r²SCAN with independent particles and HSE06's gap, at 265 nm run on wolframite-type ScTaO4, gap: HSE06, wavelength: 265, thickness: 500 finished: refractive index at 265 nm (for photon energies below the direct gap) = 2.38, double refraction at 265 nm (if that is longer than the direct-gap wavelength) = 0.135